First-principles data

Within r²SCAN, ordered ScTe₀.₅Se₀.₅ [#187] is found to have a volume of 23.1 Å³ per atom.
Co5Ga6 [Immm] was studied in GGA-PBEsol, where its volume equals 12.2 Å³ per atom.